Simulation summary

r2SCAN+rVV10 predicts that a (110) slab of orthorhombic Hf5BiSi5BO24 (#44) has a surface energy per unit area of 1.32 J m-2.

DFT-r2SCAN gives the (331) surface of Sm2Ge2O7 (Fd-3m) (remark: may be polar) a surface energy per unit area of 1.43 J m-2.

DFT-r2SCAN gives the (101) surface of Pt2Si (I4/mmm) a surface energy per unit area of 1.40 J m-2.

r2SCAN+rVV10 predicts that the (20-1) surface of Cu2Te3 (C2/m) has a surface energy per unit area of 0.37 J m-2.

r2SCAN+U+rVV10 gives a (10-11) slab of trigonal Mn13Si2I24 (#147) a surface energy per unit area of 0.19 J m-2.

DFT-r2SCAN predicts that a (01-12) slab of rhombohedral Co8TlLi7C32O32 (#160) (spin-paired calculation) has a surface energy per unit area of 0.16 J m-2.

DFT-r2SCAN gives a (100) slab of cubic AlTc2Ti (#225) a surface energy per unit area of 2.26 J m-2.

DFT (LDA) gives a (112) slab of tetragonal NiPrGe3 (#107) (spin-paired calculation) a surface energy per unit area of 1.04 J m-2.